DFT results

At the PET-OMat-S (machine-learned potential) level, the (001) surface of PdNiGeSi (P21) (11.1 Å film) shows a surface formation energy of 0.83 J/m2.
At the PBE level, hexagonal close-packed iridium shows a computed electronic band gap of 0.00 eV. Experimentally, Ir (fcc, Fm-3m) has a band gap of 0 eV (a metal, no gap).
At the PBEsol level, a (110) thin film of IrAl (about 11 Å thick, with W for the outermost Al) shows an electronic DOS in a window of about ±0.2 eV centered on the Fermi energy of 0.658 states/eV per atom.
At the optB88-vdW level, a (11-20)-oriented GaAl2As3 surface (No. 156) (8.0 Å film) shows an electron affinity (EA) of 4.16 eV.